Q: What does HSE06 give for a near-interfacial (V_In + 3 H) defect in the a-Al2O3/bixbyite In2O3(001) heterostructure (3.7 Å into the bixbyite In2O3 from interface 1) (remark: one site in one model; this method missed its lab check)?
A: The isotropic 17O hyperfine splitting constant of the atom bearing the most spin density, in the +1 charge state is -48.5 MHz.

Task: estimate the PBE0-D3(BJ)/SMD//B3LYP-D4 result for the aqueous Si(OH)3-NHBH2 + F⁻ reaction (Si–N cleavage, SiBN cluster model) (3 further explicit waters, etchant at 1 mol/L, associative path) (remark: this method missed its lab check; ωB97M-V's Si-N barriers are far below those from measured etch rates).
Answer: ΔG‡(25 °C, largest rise from reactants or any earlier minimum) 92.5 kJ mol⁻¹ and base-10 logarithm of the per-bond Eyring rate in s⁻¹ at 25 °C and an etchant concentration of 1 mol L⁻¹ -3.4

Task: estimate the harmonic transition-state theory on RPBE//rev-vdW-DF2 result for SiCl3N(CH3)2* → N(CH3)2* + SiCl3* on hex. MoSi2(10-11) (Si-term.) (remark: the reactant is unbound in this method, so this means little).
Answer: log10 of the rate constant of the forward reaction in s⁻¹ at 200 °C -5.9, log10 of the rate constant of the forward reaction in s⁻¹ at 300 °C -2.9 and log10 of the rate constant of the forward reaction in s⁻¹ at 400 °C -0.8

Task: estimate the HSE06 result for interstitial H near the interface of fully strained Si0.5Ge0.5 on Si(001) (7.4 Å into the Si0.5Ge0.5 from interface 1, bonded to 1 Ge + 1 Si at charge +1, bonded to 1 Si at charge -1) (remark: one site in one model; one charge is only metastable; this method missed its lab check).
Answer: 0/-1 trap level above the Si0.5Ge0.5 valence band edge -0.07 eV, (0/-1) charge transition level below the CBM of Si0.5Ge0.5 0.80 eV, (0/-1) charge transition level above the Si VBM 0.44 eV and E_c − E(0/-1), Si 0.68 eV